Calculated properties

At the DFT-PBEsol level, SrLaNO (space group R3m) shows an average volume per atom of 17.7 Å³/atom.

According to CHGNet 0.3.0 (machine-learned potential), Sn2MoWO8 (space group Imm2) (1 + 1 superlattice) has an average volume per atom of 12.6 Å³/atom.